DFT results

Task: estimate the MACE-MPA-0 (machine-learned potential) result for MgAg2GeSe4 (I-42m).
Answer: formation energy -0.46 eV per atom

Q: What does TASK give for AgO8Se2Tl (C2/m, monoclinic) (remark: doubtful)?
A: The hole mass (harmonic mean over directions) is 3.292 m_e.

Q: What does SevenNet-0 (machine-learned potential) give for As2CaLaPt2 (P-3m1, trigonal) (remark: without LO-TO splitting)?
A: The highest zone-center phonon frequency is 179 cm⁻¹.

Q: What does PBEsol give for pyrite platinum dinitride (-0.75% uniaxial strain along [001])?
A: The static dielectric constant is 19.1.